Simulation summary

Crystal, Symmetry, System, Theory, Remark, Result
amorphous phase of In-Ga-Zn-O with 2:3:1 cation stoichiometry, -, "Ga atom (bonded to 4 O; to 5 O without the defect; 3.00 Å from the defect) at interstitial H (charge -1; as H on metal; nearest metals In at 1.9 Å, In at 2.0 Å, Ga at 3.0 Å, Ga at 3.2 Å and In at 3.4 Å)", r2SCAN, such values missed their lab check; a learned potential made the glass; the structure isn't a minimum in HSE06; usually not the lowest form at this charge, quadrupole coupling C_Q of ⁷¹Ga -13.4 MHz; field-gradient asymmetry η 0.46
Ga2O3 in the amorphous phase, -, "O atom (bonded to 3 Ga; 3.00 Å from the defect) at interstitial H (charge +1; as a hydroxyl; nearest metals Ga at 2.4 Å, Ga at 2.5 Å, Ga at 2.7 Å, Ga at 3.0 Å and Ga at 3.5 Å)", HSE06 on r2SCAN geometries, such values missed their lab check; a learned potential made the glass; includes a lasting rearrangement of the glass, quadrupole coupling C_Q of ¹⁷O 4.71 MHz
an extra Ti atom in fluorosilicate glass (SiOF) with 7% F, -, "charge +3, Fermi level at mid-gap, mean over cells' lowest sites", r2SCAN, not checked against measurements; the glass is a bond-switching model, solution energy (against bulk Ti) 4.49 eV; solution energy (against a free Ti atom) -0.15 eV
RhSi, Pnma, "Cu migration by the vacancy mechanism, on Rh's site, paired with a vacancy of Rh, axes b < a < c", optB86b-vdW on r2SCAN geometries, the same calculation in r2SCAN missed its lab check; an upper bound, activation energy of diffusion at a fixed vacancy concentration 2.46 eV
RuSi, Pm-3m, Ta on Si's site, r2SCAN, -, Bader charge of Ta 1.48 e; magnetic moment of Ta 0 μB; relaxation volume 7.9 Å³; shortest Ta-Ru distance 2.58 Å; shortest Ta-Si distance 2.93 Å
reaction Al(CH3CH(CH2)CH3)3* → Al(CH3CH(CH2)CH3)2* + CH3CH(CH2)CH3* on Al/Ni-terminated NiAl(110) precovered with 1.8 dmap per nm², -, "1.64 nm² cell, dmap: 1-dimethylamino-2-propoxide", rev-vdW-DF2, "the layer rearranges into a higher form than its reference, and a lower one may exist; the search may have missed a lower arrangement of the layer", Al-C distance in the transition state (breaking bond) 3.01 Å; magnitude of the transition state's imaginary frequency (rigid slab) 44 cm-1; net Bader charge on the adsorbate in the transition state -0.24 e; zero-point correction to the forward barrier 0.01 eV
Ni(CH2CHCH2)2 adsorbed on Ni/Si-terminated NiSi(111) precovered with 2.6 N(CH3)2 per nm², -, 1.16 nm² cell, r2SCAN+rVV10//rev-vdW-DF2, "the same calculation in rev-vdW-DF2 missed its lab check on clean surfaces; the layer rearranges into a higher form than its reference, and a lower one may exist", adsorption energy (negative if bound) -1.86 eV
MgO, Fm-3m, "As on O's site, charge +1, 2 unpaired electrons", PBEsol (partly with r2SCAN force constants) + T-matrix, not checked against measurements; the defect's scattering is probably a little low; a charged defect's resonance can depend on the cell's size; leaves out scattering by the defect's spin or reorientation, "lowest resonant phonon-scattering frequency (sharp or broad, from the scattering phase shifts) 3.7 THz"
Ru(0001) with a quarter monolayer of atomic oxygen adsorbed at hcp hollows in a (2×2) arrangement, -, "C atom (in C6H8Ru; bonded to H, 2 C and Ru; one of 4 alike) of reacted (benzene)(1,3-cyclohexadiene)ruthenium (split into C6H8Ru (on O and Ru) and C6H6 (with no bond to the surface)), surface coverage 0.99 nm⁻²", PBEsol ΔSCF on r2SCAN+rVV10 geometries, "its lab check passed, but had no case like this; other products may be lower", "core-level C 1s binding energy (from the Fermi level, calibrated to one measured line) 284.11 eV"
amorphous SiO2 with an areal fluorine density of 4.1 atoms/nm², -, "etch step (*O)SiF3 + HF(g) + HF(g) → *OH + HF(g) + SiF4(g) (HF breaking the last Si-O back bond, with a second HF as the proton's relay; once the site has reacted with 2 HF), Si site with initial Si-F bond lengths of 1.56, 1.57 and 1.57 Å and Si-O of 1.60 Å, cleavage of the 1.60 Å bond, 1.45 nm² surface cell", transition-state theory on RPBE//r2SCAN+rVV10, "r2SCAN+rVV10 missed its lab check on barriers; one patch of a glass that a learned potential made; one site of one small amorphous model; the surface is metastable, as it has a lower form", "log10 of the rate constant of crossing the barrier in s⁻¹ (from the adsorbed state, 25 °C) -22.0; log10 of the rate constant of crossing the barrier in s⁻¹ (from the adsorbed state, 250 °C) -8.1; log10 of the rate constant of crossing the barrier in s⁻¹ (from the adsorbed state, 600 °C) -0.7"
bare monoclinic HfO2(-111), -, "surface O atom (bonded to 2 Hf, and to Si of the adsorbate; 0.1 Å above the adsorbate-free surface's top heavy atom) beside the adsorbed product of the step SiH2(NEt2)2 → SiH2(NEt2)* + NEt2*, coverage 0.76 per nm²", HSE06 ΔSCF on r2SCAN+rVV10 geometries, "its lab check passed, but had no case like this; the product may have lower forms", "core-level O 1s binding energy (from the vacuum level of the adsorbate-free surface, calibrated to one measured line) 536.44 eV; core-level O 1s binding-energy shift (relative to the substrate's own line) 0.95 eV"
ordered In0.5Al0.5P, "P-4m2, No. 115", Nb at the Al position (Nb_Al), DD-RSH-CAM, -, "distance from the Nb atom to its nearest neighbour, P (charge -1) 2.48 Å; displacement of the Nb atom from the lattice site (charge -1) 0.12 Å"